DFT results

CsAuPSe2S (C2/m, #12) / r2SCAN+rVV10 / distance to the next valence band 0.18 eV
Ba3Sn2O7 (I4/mmm, #139) / r2SCAN / distance to the next valence band 0.00 eV